In the lab, AgInTe2 (I-42d) shows a density of 6.12 g/cm³ (chalcopyrite, X-ray) and a cohesive energy of 2.68 eV per atom (mass spectrometry).
Task: estimate the r2SCAN+rVV10 result for silver indium ditelluride in I-42d.
Answer: calculated density 5.92 g/cm3, formation energy with respect to competing phases -26 meV atom⁻¹ and atomization energy per atom 3.01 eV atom⁻¹

Task: estimate the r2SCAN+rVV10 result for In4CuPd3 in Im-3m.
Answer: calculated density 10.27 g/cm3, formation energy with respect to competing phases 73 meV atom⁻¹, atomization energy per atom 3.91 eV atom⁻¹ and D(E_F) 0.25 per eV per atom

Task: estimate the DFT (r2SCAN) result for Ti7TaO16 in P-42m.
Answer: calculated density 4.60 g/cm3, formation energy with respect to competing phases -3 meV atom⁻¹, atomization energy per atom 6.87 eV atom⁻¹ and D(E_F) 0.17 per eV per atom

Q: What does r2SCAN+rVV10 give for HfSb6SiTe12 in P3m1?
A: The calculated density is 6.24 g/cm3, the formation energy with respect to competing phases is 59 meV atom⁻¹ and the atomization energy per atom is 3.12 eV atom⁻¹.

Task: estimate the DFT (r2SCAN) result for TiZr4N in C2/m.
Answer: calculated density 6.18 g/cm3, formation energy with respect to competing phases 47 meV atom⁻¹, atomization energy per atom 6.03 eV atom⁻¹ and D(E_F) 0.52 per eV per atom

Task: estimate the DFT (r2SCAN) result for Ni7Tb3B2 in P63/mmc.
Answer: calculated density 9.62 g/cm3, formation energy with respect to competing phases -16 meV atom⁻¹ and D(E_F) 0.46 per eV per atom

Q: What does DFT (PBEsol) give for Ni3SeS in R3?
A: The calculated density is 7.01 g/cm3, the formation energy with respect to competing phases is 3 meV atom⁻¹ and the D(E_F) is 0.39 per eV per atom.

Task: estimate the DFT (r2SCAN) result for V14N15 in R-3m.
Answer: calculated density 6.23 g/cm3, atomization energy per atom 5.98 eV atom⁻¹ and D(E_F) 0.246 per eV per atom

Task: estimate the r2SCAN+U result for Co3CuLi4NaSi3O12 in Pc.
Answer: calculated density 3.68 g/cm3 and formation energy with respect to competing phases 35 meV atom⁻¹

In the lab, ZnAl2Te4 (I-4) shows a density of 4.95 g/cm³ (defect chalcopyrite, structure uncertain).
Task: estimate the r2SCAN+rVV10 result for defect chalcopyrite zinc aluminum telluride.
Answer: calculated density 4.88 g/cm3, formation energy with respect to competing phases -23 meV atom⁻¹ and atomization energy per atom 3.28 eV atom⁻¹

Task: estimate the DFT (r2SCAN) result for SnBeAsP in Cc.
Answer: calculated density 4.61 g/cm3, formation energy with respect to competing phases 5 meV atom⁻¹ and atomization energy per atom 3.60 eV atom⁻¹

Q: What does DFT (r2SCAN) give for NbMg8Sb3N12 in P2?
A: The calculated density is 5.33 g/cm3, the formation energy with respect to competing phases is 26 meV atom⁻¹ and the atomization energy per atom is 4.23 eV atom⁻¹.

Task: estimate the DFT (r2SCAN) result for Ir9O in C2/m.
Answer: calculated density 21.02 g/cm3, formation energy with respect to competing phases 236 meV atom⁻¹, atomization energy per atom 6.60 eV atom⁻¹ and D(E_F) 0.86 per eV per atom

Q: What does DFT (r2SCAN) give for ThBe4N4 in I41/amd?
A: The calculated density is 6.24 g/cm3, the formation energy with respect to competing phases is 47 meV atom⁻¹ and the atomization energy per atom is 5.81 eV atom⁻¹.

Q: What does r2SCAN+rVV10 give for Th2O3Te in P4/nmm?
A: The calculated density is 9.36 g/cm3, the formation energy with respect to competing phases is 8 meV atom⁻¹ and the atomization energy per atom is 7.54 eV atom⁻¹.

Q: What does DFT (r2SCAN) give for GaScS3 in C2/c?
A: The calculated density is 3.29 g/cm3, the formation energy with respect to competing phases is 28 meV atom⁻¹ and the atomization energy per atom is 4.62 eV atom⁻¹.